Computed values

rev-vdW-DF2 gives CH3C(O)NC* → CH2C(O)NC* + H* on Ru(10-15) a length of the breaking C-H bond in the transition state of 1.55 Å, an imaginary frequency of the transition state (magnitude, rigid slab) of 916 cm-1, a q_ads(TS), net Bader charge of -1.08 e and a zero-point energy correction to the forward activation energy of -0.16 eV.
rev-vdW-DF2 predicts that the surface reaction CH2C(C)O(ads) + O(ads) → CHC(C)O(ads) + OH(ads) on Mo(110) has a length of the breaking C-H bond in the transition state of 1.68 Å, a forming H-O bond distance at the TS of 1.11 Å, an imaginary frequency of the transition state (magnitude, rigid slab) of 781 cm-1, a q_ads(TS), net Bader charge of -2.65 e and a zero-point energy correction to the forward activation energy of -0.15 eV.